{"formula": "a-InGaZnO4 (cooling rate 270 K/ps)", "case": "O atom (bonded to 1 In and 2 Ga; to 1 In, 2 Ga and 1 Zn without the defect; 1.71 Å from the defect) at interstitial H (charge -1; as a hydroxyl; nearest metals Zn at 2.1 Å, Ga at 2.3 Å, Ga at 2.5 Å, In at 2.9 Å and In at 3.2 Å)", "xc": "DFT (r2SCAN)", "remark": "not checked against measurements; a learned potential made the glass; metals trap two of the electrons, and in HSE06 such forms are almost never as stable as charge +1; includes a lasting rearrangement of the glass; without the cell's charged background, about 0.2 eV higher per unit of positive charge; with the core hole its sign may differ", "initial-state ΔBE(O 1s) vs. the O mean in the defect-free film [eV]": 0.02, "change in the atom's initial-state O 1s binding energy on introducing the defect [eV]": -0.65}